According to HSE06, C on Si's site next to Zn on Si's site in diamond cubic Si (Fd-3m) (in its lowest form at each charge) has a lowest principal value of the elastic dipole tensor for q = -2, EF = E_VBM (positive = expansive) of -14.5 eV, an intermediate principal double-force moment of the defect (elastic dipole, positive = expansive), charge -2, Fermi level at the top of the valence band of -14.5 eV and a largest principal value of the elastic dipole tensor in charge state -2 with the Fermi level at the VBM (positive for lattice expansion) of -12.1 eV.
At the PBEsol level, Pt in an interstitial position in zinc-blende indium monophosphide (F-43m, #216) (most stable configuration on the diffusion path) (remark: the same calculation in r2SCAN missed its lab check) shows a P_min (q = 0), lowest principal value of the elastic dipole tensor Pij (P > 0 for expansion) of 4.6 eV, an intermediate principal elastic dipole component, charge 0 (sign convention: positive = expansive) of 4.6 eV and a highest principal component of the elastic dipole tensor, P_max (charge state 0, positive for expansion of the host) of 6.4 eV.
At the HSE06 level, interstitial Ta in θ-Al2O3 (C2/m) (in the lowest form on its migration path) (remark: a rival form or path lies close; the supercell may bias an open shell's anisotropy; not checked against measurements) shows a lowest principal value of the elastic dipole tensor for q = +2, EF = E_VBM (positive = expansive) of 22.4 eV, an intermediate principal double-force moment of the defect (elastic dipole, positive = expansive), charge +2, Fermi level at the top of the valence band of 28.3 eV and a largest principal value of the elastic dipole tensor in charge state +2 with the Fermi level at the VBM (positive for lattice expansion) of 36.1 eV.
According to r2SCAN, an Al-on-Si substitution next to an Al-on-Si substitution in 4H-carborundum (most stable configuration of each charge state) (remark: not checked against measurements) has a lowest principal value of the elastic dipole tensor for q = -1, EF = E_VBM (positive = expansive) of 1.8 eV, an intermediate principal double-force moment of the defect (elastic dipole, positive = expansive), charge -1, Fermi level at the top of the valence band of 12.5 eV and a largest principal value of the elastic dipole tensor in charge state -1 with the Fermi level at the VBM (positive for lattice expansion) of 16.1 eV.
At the DD-r2SCAN level, Bi on a lattice site next to Bi on a lattice site in alpha-germanium (most stable configuration of each charge state) shows a P_min (q = 0), lowest principal value of the elastic dipole tensor Pij (P > 0 for expansion) of 12.7 eV, an intermediate principal elastic dipole component, charge 0 (sign convention: positive = expansive) of 16.0 eV and a highest principal component of the elastic dipole tensor, P_max (charge state 0, positive for expansion of the host) of 16.0 eV.
At the DD-r2SCAN level, a Ga vacancy next to a Sn-on-Ga substitution in wurtzite gallium mononitride (P6_3mc, #186) (most stable configuration of each charge state) (remark: not checked against measurements) shows a P_min (q = 0), lowest principal value of the elastic dipole tensor Pij (P > 0 for expansion) of 8.2 eV, an intermediate principal elastic dipole component, charge 0 (sign convention: positive = expansive) of 11.1 eV and a highest principal component of the elastic dipole tensor, P_max (charge state 0, positive for expansion of the host) of 13.0 eV.
At the DD-r2SCAN level, an O vacancy next to a Cl-on-O substitution in cuprite red copper oxide (most stable configuration of each charge state) (remark: not checked against measurements) shows a lowest principal value of the elastic dipole tensor for q = -1, EF = E_VBM (positive = expansive) of -14.9 eV, an intermediate principal double-force moment of the defect (elastic dipole, positive = expansive), charge -1, Fermi level at the top of the valence band of -11.0 eV and a largest principal value of the elastic dipole tensor in charge state -1 with the Fermi level at the VBM (positive for lattice expansion) of -4.2 eV.
At the DD-r2SCAN level, a S-on-O substitution next to a Be-on-Ga substitution in β-gallium sesquioxide (most stable configuration of each charge state) (remark: not checked against measurements) shows a lowest principal value of the elastic dipole tensor for q = +3, EF = E_VBM (positive = expansive) of 2.0 eV, an intermediate principal double-force moment of the defect (elastic dipole, positive = expansive), charge +3, Fermi level at the top of the valence band of 9.1 eV and a largest principal value of the elastic dipole tensor in charge state +3 with the Fermi level at the VBM (positive for lattice expansion) of 31.2 eV.
At the HSE06 level, a Si-on-Y substitution next to a Hf-on-Y substitution in cubic yttrium sesquioxide (most stable configuration of each charge state) (remark: the pair may not be bound; not checked against measurements) shows a lowest principal value of the elastic dipole tensor for q = +2, EF = E_VBM (positive = expansive) of -20.7 eV, an intermediate principal double-force moment of the defect (elastic dipole, positive = expansive), charge +2, Fermi level at the top of the valence band of -18.5 eV and a largest principal value of the elastic dipole tensor in charge state +2 with the Fermi level at the VBM (positive for lattice expansion) of -13.7 eV.
According to DD-r2SCAN, Al on Mg's site next to F on O's site in MgO (Fm-3m) (in its lowest form at each charge) (remark: not checked against measurements) has a P_min (q = 0), lowest principal value of the elastic dipole tensor Pij (P > 0 for expansion) of 6.6 eV, an intermediate principal elastic dipole component, charge 0 (sign convention: positive = expansive) of 6.8 eV and a highest principal component of the elastic dipole tensor, P_max (charge state 0, positive for expansion of the host) of 19.1 eV.
At the r2SCAN level, a Mo-on-In substitution next to a C-on-O substitution in cubic diindium trioxide (most stable configuration of each charge state) (remark: not checked against measurements) shows a lowest principal value of the elastic dipole tensor for q = +3, EF = E_VBM (positive = expansive) of 1.6 eV, an intermediate principal double-force moment of the defect (elastic dipole, positive = expansive), charge +3, Fermi level at the top of the valence band of 3.8 eV and a largest principal value of the elastic dipole tensor in charge state +3 with the Fermi level at the VBM (positive for lattice expansion) of 9.8 eV.
At the DD-r2SCAN level, N on Te's site next to interstitial H in ZnTe (F-43m) (in its lowest form at each charge) (remark: not checked against measurements) shows a P_min (q = 0), lowest principal value of the elastic dipole tensor Pij (P > 0 for expansion) of -9.4 eV, an intermediate principal elastic dipole component, charge 0 (sign convention: positive = expansive) of -9.4 eV and a highest principal component of the elastic dipole tensor, P_max (charge state 0, positive for expansion of the host) of -2.2 eV.